r²SCAN gives La2Rh3IrSi4 (space group P-4m2) an elastic tensor component C11 of 264 GPa, an elastic tensor component C12 of 121 GPa, an elastic tensor component C13 of 87.4 GPa, an elastic tensor component C33 of 161 GPa, an elastic tensor component C44 of 104 GPa and an elastic tensor component C66 of 129 GPa.
r²SCAN+U predicts that Ba₂CaCu₂O₆Zn (space group P4/mmm, tetragonal) has a cell volume per atom of 15.5 A^3/atom.
HSE06 gives K₂Mo₃O₁₂Th (space group C2/c, monoclinic) a calculated energy gap of 5.04 eV.
r²SCAN gives Y6Rh5Pd (space group Cmmm) a cell volume per atom of 20.2 A^3/atom.